Pb2F2ClBr (P4mm) / DFT (PBEsol) / elastic stiffness constant C13: 39.18 GPa / elastic stiffness constant C33: 50.71 GPa / elastic stiffness constant C44: 18.85 GPa / Hill-averaged Poisson ratio: 0.329 / v_L (polycrystal): 3.137 km/s / speed of sound (shear waves, polycrystal): 1.584 km/s
MoWAl (I4mm) / DFT (PBEsol) / elastic stiffness constant C13: 154.5 GPa / elastic stiffness constant C33: 306.1 GPa / elastic stiffness constant C44: 92.37 GPa / polarization-averaged intraband plasma energy: 4.826 eV / free-carrier plasma energy in the ab plane: 4.384 eV / ω_p ∥ c: 5.607 eV
AuAlS₂ (R3̄m) / DFT-LDA / elastic stiffness constant C13: 60.00 GPa / elastic stiffness constant C33: 374.3 GPa / elastic stiffness constant C44: 12.60 GPa / Hill-averaged Poisson ratio: 0.346 / v_L (polycrystal): 4.579 km/s / speed of sound (shear waves, polycrystal): 2.220 km/s
CaSc2ZrO6 (R3) / DFT (PBEsol) / elastic stiffness constant C13: 96.71 GPa / elastic stiffness constant C33: 212.3 GPa / elastic stiffness constant C44: 71.14 GPa / Hill-averaged Poisson ratio: 0.303 / v_L (polycrystal): 7.748 km/s / speed of sound (shear waves, polycrystal): 4.119 km/s
BaSrTe₂O₆ (R3̄) / HISS / elastic stiffness constant C13: 29.20 GPa / elastic stiffness constant C33: 57.37 GPa / elastic stiffness constant C44: 16.33 GPa / Hill-averaged Poisson ratio: 0.300 / v_L (polycrystal): 4.016 km/s / speed of sound (shear waves, polycrystal): 2.145 km/s
ZnAl3 (I4/mmm) / DFT (PBEsol) / elastic stiffness constant C13: 63.21 GPa / elastic stiffness constant C33: 114.3 GPa / elastic stiffness constant C44: 28.19 GPa / polarization-averaged intraband plasma energy: 11.78 eV / free-carrier plasma energy in the ab plane: 11.85 eV / ω_p ∥ c: 11.65 eV
CaIn2Te4 (I4/m) / DFT (PBEsol) / elastic stiffness constant C13: 5.85 GPa / elastic stiffness constant C33: 48.00 GPa / elastic stiffness constant C44: 6.58 GPa / Hill-averaged Poisson ratio: 0.254 / v_L (polycrystal): 2.381 km/s / speed of sound (shear waves, polycrystal): 1.369 km/s
HfCoNiSi2 (I-4m2) / DFT (PBEsol) / elastic stiffness constant C13: 161.9 GPa / elastic stiffness constant C33: 317.1 GPa / elastic stiffness constant C44: 108.2 GPa / maximum spin magnetic moment on a single atom: 0.284 μ_B / Hill-averaged Poisson ratio: 0.296 / v_L (polycrystal): 5.853 km/s